Simulation summary

According to transition-state theory on optB88-vdW//r²SCAN+rVV10, MoO2Cl2 adsorbed on Si(100)-(2×1) with H-Si-Si-H surface dimers (one H per dimer atom) (cell footprint 1.18 nm²) (remark: not checked against measurements; a lower, reacted state exists) has a log10[k_des,mol (s⁻¹)] at 150 °C of 11.5 and a log10[k_des,mol (s⁻¹)] at 250 °C of 12.5. At the transition-state theory on optB88-vdW//r²SCAN+rVV10 level, the reaction Cl* + Hf(NEtMe)4 → NEtMe* + HfCl(NEtMe)3 (Hf(NEtMe)4 = tetrakis(ethylmethylamido)hafnium) on chlorinated monoclinic HfO2(-111) slab with a terminal Cl density of 2.3 nm⁻² and a bridging Cl density of 6.9 nm⁻² (in-plane cell area 1.31 nm², pressure of the gas 10 Pa) (remark: r2SCAN+rVV10 missed its lab check on sticking probabilities; includes the strain of a crowded layer) shows a kB T² d ln k/dT for the reaction from the adsorbed state at 250 °C of 1.52 eV, a log10 of the surface reaction rate constant relative to the adsorbed state, k in s⁻¹, T = 250 °C of -5.1, a log10 of the reverse rate constant in s⁻¹ at 250 °C of -4.0 and a log10 of the probability of reaction per gas-surface collision at 250 °C of -15.2. At the transition-state theory on r²SCAN+rVV10 level, the reaction Mo(CO)6 → Mo(CO)5* + CO at a full inhibitor layer of trimethoxy(phenyl)silane (bound by SiPh(OMe)3 + H* → SiC8H11O2* + CH4O; 1.8 per nm²) on amorphous Al2O3 with 7.2×10¹⁴ OH/cm² (in-plane cell area 1.11 nm², pressure of the gas 10 Pa) (remark: not checked against measurements; one patch of a glass that a learned potential made; the slab has a lower form; with estimated vibrations) shows a log10 of the prefactor of the reaction from the adsorbed state in s⁻¹ at 250 °C of 12.9 and a log10 of the surface reaction rate constant relative to the adsorbed state, k in s⁻¹, T = 250 °C of -4.5. At the transition-state theory on rev-vdW-DF2//r²SCAN+rVV10 level, the reaction Ta(NMe2)5 → Ta(NMe2)4* + NMe2* (Ta(NMe2)5 = pentakis(dimethylamido)tantalum) at a full inhibitor layer of aniline (bound by aniline → C6H6N* + ½ H2; 2.7 per nm²), less one molecule per cell, on clean (110) facet of W (in-plane cell area 1.48 nm², pressure of the gas 10 Pa) (remark: not checked against measurements; a product has no bond to the surface, and might desorb; the product can fall back, so it assumes a further step that takes 1 s; with estimated vibrations) shows a log10 of the net rate per site in s⁻¹ at 150 °C, for this reaction in the absence of competing ones of -17.6, a log10 of the net rate per site in s⁻¹ at 250 °C, for this reaction in the absence of competing ones of -16.8 and a log10 of the net rate per site in s⁻¹ at 350 °C, for this reaction in the absence of competing ones of -17.0.